DFT results

With r2SCAN, we obtain for Sc2ZrAg (P4/mmm) a density of 5.49 g/cm³, an energy above competing phases of 29 meV/atom, a cohesive energy of 4.27 eV/atom and a states at Fermi level of 1.00 per eV per atom.
Calculations on Al2CoO4 spinel with r2SCAN+U yield a density of 4.41 g/cm³ and an energy above competing phases of -54 meV/atom. In experiments on it, the density is 4.5 g/cm³ (spinel, X-ray density).
Calculations on Mg4Se5Zn (P21) with r2SCAN+rVV10 yield a density of 3.66 g/cm³, an energy above competing phases of 24 meV/atom and a cohesive energy of 3.57 eV/atom.
Calculations on Lu2O5Zr (C2/c) with r2SCAN yield a density of 7.90 g/cm³, an energy above competing phases of 66 meV/atom and a cohesive energy of 7.33 eV/atom.
With r2SCAN, we obtain for clinopyroxene CaZnGe2O6 (C2/c) a density of 4.81 g/cm³, an energy above competing phases of 16 meV/atom and a cohesive energy of 4.95 eV/atom.
Calculations on TaBe2 (Fd-3m) (no spin) with r2SCAN yield a density of 9.59 g/cm³, a cohesive energy of 5.40 eV/atom and a states at Fermi level of 0.412 per eV per atom. Measurements on TaBe2 (Fd-3m) find a density of 8.95 g/cm³ (given as specific gravity).
With r2SCAN, we obtain for GaRh2Zr (I4/mmm) a density of 9.81 g/cm³, an energy above competing phases of -63 meV/atom, a cohesive energy of 5.78 eV/atom and a states at Fermi level of 0.26 per eV per atom.
With r2SCAN, we obtain for Sr7Pa4HfF44 (P1) a density of 4.78 g/cm³, an energy above competing phases of 43 meV/atom and a cohesive energy of 5.16 eV/atom.
Calculations on CoSe3Y4 (P2/c) with r2SCAN yield a density of 5.59 g/cm³, an energy above competing phases of 30 meV/atom and a cohesive energy of 5.15 eV/atom.
With r2SCAN, we obtain for GaMg2O6Sb (R3) a density of 5.38 g/cm³, an energy above competing phases of 28 meV/atom and a cohesive energy of 4.87 eV/atom.
Calculations on F48Ga7ReTa8 (P1) with r2SCAN yield a density of 4.93 g/cm³, an energy above competing phases of 123 meV/atom and a cohesive energy of 5.06 eV/atom.
With r2SCAN, we obtain for Na3O12SrTa4 (Amm2) a density of 7.31 g/cm³, an energy above competing phases of -3 meV/atom, a cohesive energy of 6.52 eV/atom and a states at Fermi level of 0.16 per eV per atom.
With r2SCAN, we obtain for Zr2MnFe3 (P63/mmc) a density of 7.35 g/cm³, an energy above competing phases of 23 meV/atom, a cohesive energy of 4.94 eV/atom and a states at Fermi level of 0.38 per eV per atom.
With r2SCAN, we obtain for K5ScO4 (Pmmn) a density of 2.44 g/cm³, an energy above competing phases of 14 meV/atom and a cohesive energy of 3.89 eV/atom.
Calculations on Cu11Sb3 (Amm2) with r2SCAN yield a density of 9.03 g/cm³, an energy above competing phases of 86 meV/atom, a cohesive energy of 3.52 eV/atom and a states at Fermi level of 0.21 per eV per atom.
With r2SCAN, we obtain for Ra4HfO6 (R-3c) a density of 8.98 g/cm³, an energy above competing phases of 61 meV/atom and a cohesive energy of 5.62 eV/atom.